rhombohedral SrZn2In (No. 160), neutral B interstitial defect, 32 atoms/cell
functional: HSE12s
density of states within about 0.4 eV of the Fermi level: 0.411 states/eV per atom

monoclinic Cd2Hg2Mg3Zn3Se10 (No. 6)
functional: PBEsol
energy of formation: -0.69 eV/atom

ThNAt (P4/nmm), neutral Th vacancy, 24-atom cell, from the pure elements
functional: r²SCAN+D3(BJ)
defect formation energy: 13.29 eV

tetragonal Ru4NiPt3Al8 (No. 139)
functional: r2SCAN
volume: 13.3 Å³/atom

rhombohedral Rb2KCu3As2 (No. 166), neutral antisite K on the Rb sublattice, 32 atoms/cell
functional: TASK
computed widest gap near the Fermi level: 2.042 eV
computed gap between filled and empty levels: 2.042 eV

triclinic LuMoO4Cl (No. 2)
functional: PBEsol
volume: 16.6 Å³/atom

rhombohedral Co3Ga2Al2 (No. 166)
functional: PBEsol+DMFT
largest lasting moment of a d shell in the paramagnet: 0.198 μB
largest instantaneous moment of a d shell: 1.340 μB
mass enhancement of the quasiparticles: 1.390

monoclinic WIrRh (No. 11), (010) face, 4.3 Å thick layer
functional: HISS
density of states within about 0.2 eV of the Fermi level: 0.547 states/eV per atom

orthorhombic Ga4NPAs2 (No. 38), neutral antisite As on the Ga sublattice (next to 2 As and 2 P), 32-site supercell, all Δμ = 0 relative to the elemental phases
functional: r²SCAN+D4
defect formation energy: 1.62 eV

tetragonal Au4Ag3Al (No. 123), (110) face, 8.4 Å thick layer
functional: PBEsol
surface energy: 1.09 J/m2

tetragonal Ba2Al7Ge (No. 115), neutral C interstitial defect, 40 atoms/cell
functional: HSE06
density of states within about 0.4 eV of the Fermi level: 0.222 states/eV per atom

Ba4Ca8AlPb3 (Cm)
functional: PBEsol
density of states within about 0.4 eV of the Fermi level: 0.808 states/eV per atom
energy of mixing from BaCa2Al and BaCa2Pb in the Cmcm structure: 1.511 meV/atom

tetragonal Y2PtIn (No. 123), (110) face, 12.5 Å thick layer
functional: r2SCAN
work function: 3.42 eV

tetragonal Fr2NaLiTe2 (No. 115)
functional: r²SCANh
remark: doubtful: it includes the strain energy of another functional's geometry
energy of mixing from FrNaTe and FrLiTe in the P4/nmm structure: 15.62 meV/atom

orthorhombic Sc6Cu5Zn (No. 65), (010) face, 6.8 Å thick layer
functional: r2SCAN
remark: doubtful
density of states within about 0.2 eV of the Fermi level: 0.850 states/eV per atom

Pd4Ni5 (I4/mmm), (100) surface, 7.8 Å film
functional: HSE06
computed band gap: 0.00 eV